Q: What does HISS give for Pt on Mg's site in MgO (Fm-3m) (net spin 1 μB at charge +1 and 2 μB at charge 0) (remark: a lower electronic state was found; the carrier changes its orbital on the way; such barriers missed their lab check, and real ones can be far lower)?
A: The classical capture barrier from the configuration-coordinate curves (electron capture at charge +1) is 0.53 eV, the Marcus capture barrier (electron capture at charge +1) is 0.61 eV and the Marcus capture barrier (hole capture at charge 0) is 0.57 eV.